{"formula": "Ag2Rh5", "sg": "I4/mmm", "case": "+1% uniaxial strain along [001]", "xc": "r2SCAN-L", "electronic density of states near the Fermi level (within about 0.2 eV) [states/eV per atom]": 1.182}
{"formula": "CaYCuGa", "sg": "F-43m, No. 216", "xc": "PBEsol+SOC", "electronic density of states near the Fermi level (within about 0.2 eV) [states/eV per atom]": 0.597, "average Fermi velocity [10⁵ m/s]": 4.643}
{"formula": "YZn3Cu2", "sg": "Cmmm, No. 65", "xc": "HSE", "electronic density of states near the Fermi level (within about 0.2 eV) [states/eV per atom]": 0.399}
{"formula": "BaSr3Zn2", "sg": "P4mm, No. 99", "case": "uniaxially strained by +2% along [001]", "xc": "HSE", "electronic density of states near the Fermi level (within about 0.2 eV) [states/eV per atom]": 0.831, "strain energy [meV per atom]": 1.306, "axial stress under uniaxial loading (tensile positive) [GPa]": 0.546}
{"formula": "Ti2Pd2Zn2InAl", "sg": "P-4m2, No. 115", "xc": "optB88-vdW", "electronic density of states near the Fermi level (within about 0.2 eV) [states/eV per atom]": 0.503}
{"formula": "Nb2C", "sg": "Pnnm", "xc": "DFT-LDA", "electronic density of states near the Fermi level (within about 0.2 eV) [states/eV per atom]": 0.468}
{"formula": "Zn3Cd", "sg": "R-3m, No. 166", "case": "constrained to the Zn3In lattice", "xc": "HSE", "electronic density of states near the Fermi level (within about 0.2 eV) [states/eV per atom]": 0.338}
{"formula": "FeRhCoSi", "sg": "F-43m, No. 216", "case": "uniaxially strained by -2% along [001]", "xc": "HSE12s", "electronic density of states near the Fermi level (within about 0.2 eV) [states/eV per atom]": 0.120, "spin polarization near the Fermi level [%]": 99.99, "largest local spin magnetic moment μ_spin [μ_B]": 3.690, "strain energy [meV per atom]": 3.328, "axial stress under uniaxial loading (tensile positive) [GPa]": -4.310}
{"formula": "Sr2Mg2HfScAu4", "sg": "C222, No. 21", "xc": "GGA-PBEsol", "electronic density of states near the Fermi level (within about 0.2 eV) [states/eV per atom]": 0.942}
{"formula": "Y3Au2CuAl3", "sg": "P-62m, No. 189", "xc": "TM", "electronic density of states near the Fermi level (within about 0.2 eV) [states/eV per atom]": 0.459}
{"formula": "CaY2SnO", "sg": "P4/mmm", "xc": "DFT-LDA", "electronic density of states near the Fermi level (within about 0.2 eV) [states/eV per atom]": 0.670}
{"formula": "IrPt2Al2", "sg": "P-3m1", "xc": "GGA-PBEsol", "electronic density of states near the Fermi level (within about 0.2 eV) [states/eV per atom]": 0.241, "Voigt–Reuss–Hill shear modulus [GPa]": 84.85, "Young's modulus (Voigt–Reuss–Hill average) [GPa]": 223.4, "elastic tensor component C11 [GPa]": 327.8, "elastic tensor component C12 [GPa]": 153.9, "elastic tensor component C13 [GPa]": 136.2}